At the r²SCAN level, orthorhombic Pt₄Si (No. 65) shows a shear modulus of 69 GPa and a Young's modulus of 190 GPa.
According to r2SCAN+D4, rhombohedral Li₂TeI₆ (No. 148) has a shear modulus of 8 GPa and a Young's modulus of 20 GPa.
According to r²SCAN, orthorhombic Sc₃HfN₄ (No. 65) has a shear modulus of 181 GPa and a Young's modulus of 430 GPa.
At the r2SCAN+rVV10 level, CoCd3In8Sn4As16 (I-4m2) shows a shear modulus of 28 GPa and a Young's modulus of 72 GPa.
At the r²SCAN level, tetragonal BaCu₉Si₄ (No. 140) shows a shear modulus of 77 GPa and a Young's modulus of 192 GPa.
According to r2SCAN+rVV10, tetragonal Ag₂CdSiO₄ (No. 82) has a shear modulus of 18 GPa and a Young's modulus of 50 GPa.
At the PBEsol level, trigonal ScHf₂N₃ (No. 164) shows a shear modulus of 182 GPa and a Young's modulus of 441 GPa.
According to r2SCAN+rVV10, Sc8N5 (R-3m) has a shear modulus of 71 GPa and a Young's modulus of 180 GPa.
According to r2SCAN+rVV10, rhombohedral antimony triazide (No. 148) has a shear modulus of 10 GPa and a Young's modulus of 25 GPa.
According to r²SCAN, monoclinic Gd₅Te₇ (No. 12) has a shear modulus of 23 GPa and a Young's modulus of 56 GPa.
According to r²SCAN, trigonal LiMg₃Rh₂ (No. 164) has a shear modulus of 43 GPa and a Young's modulus of 110 GPa.
At the r²SCAN level, rhombohedral Yb₂Zn₁₇ (No. 166) shows a shear modulus of 49 GPa and a Young's modulus of 124 GPa.
At the r²SCAN level, tetragonal YRu₂Si₂ (No. 139) shows a shear modulus of 88 GPa and a Young's modulus of 223 GPa.
According to PBEsol, orthorhombic lanthanum indate has a shear modulus of 58 GPa and a Young's modulus of 155 GPa.
At the r2SCAN+U+rVV10 level, tetragonal Li₄Fe₃GaO₈ (No. 115) shows a shear modulus of 94 GPa and a Young's modulus of 233 GPa.
At the r²SCAN level, tetragonal GaCrTeO₆ (No. 102) shows a shear modulus of 117 GPa and a Young's modulus of 298 GPa.